Calculated properties

YGa2Sb [P4/mmm, No. 123], substitutional Bi impurity at the Sb site, sublattice concentration 1/8 / LDA (remark: doubtful: it includes the strain energy of another functional's geometry) / substitution energy 0.38 eV
MgCd6Se3Te4 [R3m, No. 160], substitutional Bi impurity at the Cd site (site 5 of 6), sublattice concentration 1/18 / HSE06 / substitution energy 2.06 eV
Sc4Pt2PdAg [R-3m] / r2SCAN / density of states within about 0.4 eV of the Fermi level 0.637 states/eV per atom
TiSnSe4 [P-1, No. 2], substitutional Hf impurity at the Sn site, sublattice concentration 1/4 / TM (remark: doubtful: it includes the strain energy of another functional's geometry) / substitution energy -2.87 eV
Y3RhIn2Al3 [P-62m, No. 189], (10-10) surface, d_slab = 6.2 Å / optB88-vdW / work function 3.55 eV
Zr4GaSnN2 [P-6m2, No. 187] / HSE12s / density of states within about 0.4 eV of the Fermi level 0.340 states/eV per atom
Y6NiBr10 [P-1, No. 2] / HSE06 / energy of formation -1.82 eV/atom
ordered MoSe0.5Te1.5 [C2/m, No. 12], 2D slab, 2-layer slab / LDA / electron affinity 4.32 eV
Ag4In5 [C2/m], (100) surface, 10.0 Å film / HISS (remark: doubtful) / work function 4.23 eV
Co5Pd4Ni3 [Cm], neutral Ni vacancy (site 1 of 3), 36-atom cell, from the pure elements / r2SCAN (remark: doubtful: it includes the strain energy of another functional's geometry) / defect formation energy 1.35 eV
CdHg3S4 [Pmn21], Zn substituting for Cd, 1 in 4 / GW (G0W0 from HSE06) / calculated widest gap near the Fermi level 0.737 eV / calculated gap between filled and empty levels 0.737 eV
ordered ZnSi0.5Ge0.5As2 [Ama2, No. 40] / PBEsol / volume 22.0 Å³/atom
ZrV6Sn4 [C2/m, No. 12], neutral Sn vacancy (12-fold site), 33-site supercell / HSE03 / density of states within about 0.4 eV of the Fermi level 0.456 states/eV per atom
NaAuSe2 [P2_1/c, No. 14], (010) surface, d_slab = 12.5 Å / vdW-DF-cx / ionization energy 4.79 eV
FeNbF6 [Fm-3m, No. 225], neutral Nb vacancy, 32-site supercell / r2SCAN / density of states within about 0.4 eV of the Fermi level 0.240 states/eV per atom / spin polarisation near the Fermi level -98.07 % / net spin moment of the cell 17 μB
Hf6C [P-31m] / OFR2 (remark: doubtful: the average over energy may be far from the value at the Fermi level itself, and can even change the other way) / density of states within about 0.4 eV of the Fermi level 0.776 states/eV per atom